DFT results

We ran r2SCAN on Ti3InC in Cmmm, no. 65 and found that its resistivity at 300 K is 55 μΩ cm. We ran PBEsol on VTa2 in P-3m1, no. 164 and found that its resistivity at 300 K is 27 μΩ cm. When Ca2YS3 in P-3m1 is calculated with PBEsol, the resistivity at 300 K is 31 μΩ cm. We ran r2SCAN on Cu3Ag in I4/mmm (on the lattice of Cu3In) and found that its resistivity at 300 K is 3 μΩ cm. When W2MoNi in P4/mmm, no. 123 is calculated with PBEsol, the resistivity at 300 K is 14 μΩ cm. We ran PBEsol on RuLiZn2 in P4/mmm, no. 123 and found that its resistivity at 300 K is 7 μΩ cm. When Ta3W2Nb in P4/mmm, no. 123 is calculated with PBEsol, the resistivity at 300 K is 12 μΩ cm. We ran PBEsol on AgGe in Cmcm, no. 63 and found that its resistivity at 300 K is 17 μΩ cm. When MnP-type nickel monosilicide in Pnma, no. 62 (+4.5% biaxial strain in the (001) plane, other dimensions held) is calculated with PBEsol, the resistivity at 300 K is 11 μΩ cm. In experiments on unstrained NiSi (Pnma), the resistivity is 14 μΩ cm. We ran PBEsol on LaRu2GeP in I4mm, no. 107 and found that its resistivity at 300 K is 25 μΩ cm. When Zr3In2Zn in P4/mmm, no. 123 is calculated with PBEsol, the resistivity at 300 K is 27 μΩ cm. When Ca2PdCu in Fm-3m, no. 225 is calculated with r2SCAN, the resistivity at 300 K is 13 μΩ cm.